Computed values

Calculations on ordered Ge₀.₆₂₅Sn₀.₃₇₅ (Pm, monoclinic) with DFT (PBEsol) yield an electronic density of states near the Fermi level (within about 0.4 eV) of 0.102 states/eV per atom. With r2SCAN+rVV10, we obtain for the ordered Sc₀.₈In₀.₂N (001) surface (I4/m, tetragonal) (4.5 Å thin film) (remark: doubtful: it includes the strain energy of another functional's geometry) a γ_surf of 1.40 J/m2. Calculations on the FeNiB (010) surface (Ima2, orthorhombic) (10.0 Å thin film) with PW91 yield a vacuum work function of 4.03 eV. Calculations on the neutral Nᵢ defect in Ga₅ScN₆ (R3, rhombohedral) (vs. pure elements, 24 atoms/cell) with DFT (PBE) (remark: doubtful: it includes the strain energy of another functional's geometry) yield a formation energy of 3.72 eV. With r2SCAN+D3(BJ), we obtain for the Ta_{W} defect (site 3 of 4) in ordered WS₀.₇₅Te₁.₂₅ (Pm, monoclinic) (25% Ta doping) an a of 6.070 angstrom, a b lattice parameter of 3.340 angstrom, a unit cell dimension c of 14.32 angstrom, a mean distance between the dopant and its 8 nearest neighbours of 2.750 angstrom and a ΔV/V (per-atom volumes) of 0.795 %. Calculations on a freestanding sheet of InB₂N₃ (R-3c, rhombohedral) (3-layer slab) with r2SCAN meta-GGA yield an ionization potential of 5.62 eV. Calculations on the (11-20) surface of AgInTe2 (R3m) (4.4 Å film) with revPBE (remark: doubtful: it includes the strain energy of another functional's geometry) yield a γ_surf of 0.02 J/m2. With DFT (PBE), we obtain for L12 Fe₃Ni an electronic density of states near the Fermi level (within about 0.2 eV) of 1.354 states/eV per atom, a spin polarisation of the electronic states near the Fermi level of 1.03 % and a largest atomic spin magnetic moment of 2.094 μ_B. Calculations on the ordered Hf₀.₅Ti₀.₅O₂ (100) surface (I-4m2, tetragonal) (5.8 Å thin film) with PW91 (remark: doubtful: the cells may differ in a second way, such as a distortion that only some of them made, so their differences needn't come from the stated change) yield an E_vac − E_CBM of 4.13 eV. With DFT (PBEsol), we obtain for CoCu (P-6m2, hexagonal) a min. optical phonon freq. at Γ (imag. as negative) of 125.3 cm^-1. Calculations on a sheet of ZrTiTe4 (P2/m) (2 layers) with DFT-LDA (remark: doubtful: the k-mesh, or the interpolation on it, may be too coarse) yield an electronic density of states near the Fermi level (within about 0.2 eV) of 0.349 states/eV per atom. Calculations on the Sr₂HfO₄ (010) surface (Pbam, orthorhombic) (5.2 Å thin film) with PBE0@PBE yield a calculated band gap E_g of 4.66 eV. With DFT (PBEsol), we obtain for the SnGeSi (010) surface (Cm, monoclinic) (H-terminated 6.3 Å slab) an ionization potential of 4.71 eV. Calculations on W₂CuAl₅ (Cmmm, orthorhombic) (+1.6% biaxial strain in the (110) plane) with r2SCAN meta-GGA yield an electronic density of states near the Fermi level (within about 0.4 eV) of 0.128 states/eV per atom. Calculations on VFeBr6 (R3) with HSE06 hybrid DFT (remark: not the ground state) yield a net magnetization of 0.87 μB per atom. Calculations on a freestanding sheet of TaMo₃Se₈ (Cm, monoclinic) (1-layer-thick film) with rVV10 yield a vacuum work function of 5.42 eV. Calculations on ordered Ga₁.₅Al₀.₅O₃ (Cm, monoclinic) with DFT-LDA (remark: doubtful: it includes the strain energy of another functional's geometry) yield an enthalpy of formation of -2.41 eV/atom. Calculations on Y₂Sc₂Si₃ (P-6m2, hexagonal) with r2SCAN meta-GGA yield an enthalpy of formation of -0.47 eV/atom. With PBE0@PBE, we obtain for the SiGe₂N₄ (010) surface (P2₁/m, monoclinic) (7.6 Å thin film) a calculated band gap E_g of 2.93 eV. With PET-MAD-S 1.6 (machine-learned potential), we obtain for TaNb2V3N6 (P31m) a mean atomic volume of 11.8 Å^3/atom. Calculations on a freestanding sheet of Sb₂SeTe₂ (R3m, rhombohedral) (3-layer slab) with r2SCAN+D3(BJ) yield a cleavage energy of 0.42 J/m2. Calculations on the BaBiO₂Br (100) surface (I4mm, tetragonal) (8.1 Å thin film) with DFT (PBEsol) yield an E_vac − E_CBM of 2.84 eV. With HSE06@PBE, we obtain for a freestanding sheet of SnPtS₄ (P2/m, monoclinic) (3-layer slab) an ionization potential of 6.53 eV. With PET-MAD-S 1.6 (machine-learned potential), we obtain for Si5C3Ge2 (C2) a mean atomic volume of 13.9 Å^3/atom. With DFT (PBE), we obtain for the (100) surface of CaCo2As2 (I4/mmm) (4.0 Å film) a mean nearest-neighbour (NN) spacing of 2.329 angstrom, a film thickness t from the outermost nuclear positions of 3.171 angstrom and a shortest interatomic distance of 2.215 angstrom. Calculations on diamond cubic Si (Fd-3m) with HSE06@PBE yield a calculated band gap E_g of 1.15 eV. Measurements on it find a band gap of 1.11 eV (diamond, 298 K). Calculations on TaNb2CN2 (Immm) with LDA (VWN) yield an electronic density of states near the Fermi level (within about 0.4 eV) of 0.435 states/eV per atom. Calculations on ZrN (P6₃/mmc, hexagonal) with DFT (PBEsol) yield an electronic density of states near the Fermi level (within about 0.4 eV) of 0.269 states/eV per atom. With DFT (PBEsol), we obtain for the P_{C} defect (next to 4 Si) in ordered Sn₀.₅Si₁.₅GeC (R3m, rhombohedral) (25% P doping) an a of 3.696 angstrom, a unit cell dimension c of 36.52 angstrom, a mean distance between the dopant and its 4 nearest neighbours of 2.290 angstrom and a ΔV/V (per-atom volumes) of 6.873 %. With HSE06@PBE, we obtain for the Sn₂F₃I (110) surface (Cmcm, orthorhombic) (8.1 Å thin film) an ionization potential of 5.96 eV. With MACE-MPA-0 (machine-learned potential), we obtain for NbW₂Mo₂ (C2/m, monoclinic) a mean atomic volume of 16.3 Å^3/atom. With HSE06@PBE, we obtain for the Se_{N} defect in sinoite (Si₂N₂O) (1 of 12 replaced) a calculated maximum gap around the Fermi energy of 2.857 eV, a calculated E_gap (HOMO-LUMO) of 1.882 eV, a total magnetization of the cell of 1 μ_B and a largest atomic spin magnetic moment of 0.240 μ_B.